Calculated properties

LaInSb (space group P4/nmm), no spin | r²SCAN+rVV10 | mass density 6.47 g/cm^3 | cohesive energy per atom 4.19 eV per atom | density of states at the Fermi level 0.265 per eV per atom
geikielite (magnesium titanate), Au_i defect | r²SCAN, against HSE06's band edges | min(ET − EV, EC − ET) for the deepest defect level 2.59 eV
AlB2-type uranium diboride, Cu_i defect | PBEsol | total magnetic moment of the cell with one extra Cu atom relative to the pristine cell 0.00 μ_B
Er6Pd2Si (space group P-62m), (10-10) surface | r²SCAN+rVV10 | WF 3.26 eV
Zr3Cu3Zn14 (space group Im-3) | r2SCAN | mass density 7.51 g/cm^3 | formation energy with respect to competing phases 12 meV/atom | cohesive energy per atom 2.70 eV per atom | density of states at the Fermi level 0.25 per eV per atom
FeCoSi2 (space group P2_1), (102) facet | r2SCAN | specific surface energy 2.26 J m-2
LiBiSe2 (space group R-3m) | r²SCAN+rVV10 | bulk modulus K 43 GPa
Ba2LaSF5 (space group P4/nmm) | r2SCAN | mass density 5.13 g/cm^3 | formation energy with respect to competing phases 34 meV/atom | cohesive energy per atom 5.62 eV per atom
Zr3Ta2Si3C (space group P6_3/mcm), (11-22) facet | r2SCAN | specific surface energy 2.40 J m-2
NaLiTlMgSbSe4 (space group R3m), (0001) surface | r2SCAN | specific surface energy 0.23 J m-2
Ag2SnTe3 (space group Imm2) | r²SCAN+rVV10 | elastic shear modulus 12 GPa | Young's modulus 32 GPa
Pd9Au2Hg2InSb2 (space group Amm2) | r2SCAN | net magnetization 0.00 μ_B/atom
Zr3Ta8C7 (space group P-3m1), (10-16) surface | r2SCAN | specific surface energy 2.30 J m-2
AgTi2O5 (space group Cmcm) | r2SCAN | largest local moment 0.31 μ_B | volume magnetization μ0M 0.00 T | lowest energy among non-FM spin configurations, referenced to FM -37 meV per magnetic atom
24R-silicon carbide | HSE06 | calculated minimum direct band gap 3.81 eV [observed: SiC (3C, F-43m): smallest direct gap = 6.0 eV (298 K)]
Ti5Sn3F30 (space group P1) | r²SCAN+U+rVV10 | formation energy from the elements -3.21 eV per atom